- BeP2 (C2/c), (11-1) surface plane: r2SCAN+rVV10 ionisation energy 5.18 eV
- BaGe2O5 (Cmce): HSE calculated smallest direct gap 3.91 eV, calculated band gap in the presence of spin-orbit coupling 3.91 eV
- Bi3Al4As (P-43m): r2SCAN+rVV10 ΔH_f -0.09 eV atom⁻¹
- rosiaite-type CaSb2O6: r2SCANh static ε_r 8.6